Calculated properties

[r2SCAN+rVV10] SiOCH, modeled as methylated amorphous SiO₂ with 2.8 Si-CH₃ and 1.4 OH per nm², reaction CF3COOH → O2CCF3* + H* (opening one of the surface's Si-O bonds), cell footprint 1.45 nm² (remark: one patch of a glass that a learned potential made; the slab may have a lower form): length of the new H-O bond in the product = 0.98 Å, length of the new O-Si bond in the product = 1.72 Å